DFT results

formula & symmetry & theory & n(Au 5d) per atom summed over filled states & DOS-weighted average of E − E$_{VBM}$ over occupied Au 5d states [eV] & n(P 3p) per atom summed over filled states & n(S 3p) per atom summed over filled states & DOS-weighted average of E − E$_{VBM}$ over occupied S 3p states [eV] \\
\hline
Na2Au2P2S6 & C2 & r2SCAN meta-GGA & 9.6 & -2.90 & 2.9 & 4.6 & -2.64 \\